Calculations on Au5Sb (space group P4/mmm) with r²SCAN yield a spectral width of the indefinite-permittivity range of 0.00 eV and a mean interband ε″ (800–2500 nm) of 58.